Computed values

Q: What does r2SCAN give for an O atom (bonded to 1 In, 1 Ga and 2 Zn; 3.27 Å from the defect) at interstitial H (charge -1; as a hydroxyl; nearest metals Zn at 2.2 Å, Zn at 2.4 Å, In at 2.8 Å, Ga at 2.9 Å and Zn at 3.1 Å) in amorphous InGaZnO4 (remark: such values missed their lab check; a learned potential made the glass; metals trap two of the electrons, and in HSE06 such forms are almost never as stable as charge +1; includes a lasting rearrangement of the glass)?
A: The ¹⁷O quadrupole coupling constant (C_Q) is 1.52 MHz and the quadrupolar asymmetry parameter ηQ is 0.82.

Q: What does LAK on r2SCAN geometries give for an O atom (bonded to 5 In; 3.56 Å from the defect) at interstitial H (charge +1; as a hydroxyl; nearest metals Zn at 2.3 Å, In at 2.6 Å, In at 2.6 Å, Zn at 2.6 Å and In at 2.9 Å) in a-In-Zn-O (cation ratio In:Zn = 2:1) (remark: such values missed their lab check; a learned potential made the glass)?
A: The ¹⁷O quadrupole coupling constant (C_Q) is 2.95 MHz.